DFT results

O4 Sb1 Sc1 (space group Cmmm), Y_{Sc}, substituted fraction x = 1/4
functional: PBE
energy of substitution: 0.13 eV

perovskite CsCdF3, Al_{Cd}, substituted fraction x = 1/7
functional: LDA
remark: doubtful: it includes the strain energy of another functional's geometry
energy of substitution: -4.01 eV

GeSb2SeTe3, Sn substituting for Sb (site 2 of 2) in a sheet, under +1% of biaxial strain in its plane, 1 in 8
functional: MACE-MPA-0 (machine-learned potential)
energy of substitution: -0.38 eV

Nb1 Sc1 Si4 (space group I4/mmm), Mo_{Nb}, substituted fraction x = 1/4
functional: PET-OMAD-S (machine-learned potential)
energy of substitution: 0.99 eV

Al1 Ga3 N2 P2 (space group Cm), C_{N} (next to 4 Ga), substituted fraction x = 1/8
functional: PBE+D3
remark: doubtful: it includes the strain energy of another functional's geometry
energy of substitution: 2.09 eV

CdMgTe2 (space group P3m1), Cl substituting for Te (next to 1 Cd and 3 Mg), 1 in 18
functional: PBE
energy of substitution: 0.18 eV

alpha-TiNI (space group Pmmn), Se substituting for I, 1 in 8
functional: LDA
remark: doubtful: it includes the strain energy of another functional's geometry
energy of substitution: 1.41 eV

ordered Mg0.25Cd0.75S (space group P21/m), Te_{S} (next to 6 Cd), substituted fraction x = 1/16
functional: PBEsol
energy of substitution: 1.16 eV